Computed values

r2SCAN run on InIr₄La (F-43m) finished: states at Fermi level with spin-orbit coupling = 0.98 per eV per atom
r2SCAN run on TlMnTiS3 (Cmcm) finished: states at Fermi level with spin-orbit coupling = 0.28 per eV per atom
r2SCAN run on Al₁₂Ru₄U₃ (P6₃/mmc) finished: states at Fermi level with spin-orbit coupling = 0.51 per eV per atom
r2SCAN run on Sc2SbO (Pmmn) finished: states at Fermi level with spin-orbit coupling = 0.40 per eV per atom
r2SCAN run on Sr2LaAu (P4mm) finished: states at Fermi level with spin-orbit coupling = 0.65 per eV per atom
r2SCAN run on Ba₂MgSn₃ (Cm) finished: states at Fermi level with spin-orbit coupling = 0.10 per eV per atom
r2SCAN run on S₆SnV₃ (P6₃22) finished: states at Fermi level with spin-orbit coupling = 0.38 per eV per atom
r2SCAN run on Ni₂Pt (C2/m) finished: states at Fermi level with spin-orbit coupling = 1.04 per eV per atom, cohesive energy with spin-orbit coupling = 4.84 eV/atom